{"compound": "trigonal Li2CeN2 (lithium cerium nitride)", "space_group": "P-3m1, no. 164", "method": "r²SCAN", "magnetic moment [Bohr magnetons per atom]": 0.00}
{"compound": "orthorhombic Sr2SnSe2S2", "space_group": "Ama2, no. 40", "method": "PBEsol, with HSE06's band energies", "ambipolar carrier mobility [cm²/(V s)]": 11.9}
{"compound": "alarsite (AlAsO4)", "method": "G0W0 with spin-orbit coupling", "calculated bandgap energy [eV]": 8.01}
{"compound": "monoclinic CaLa2TiO6 (calcium lanthanum titanium oxide)", "space_group": "P21/c, no. 14", "method": "fully quasi-harmonic phonons in HSE06 (with r2SCAN's k-mesh correction)", "HSE06 fully quasi-harmonic mean linear CTE at 300 K [ppm/K]": 9.5}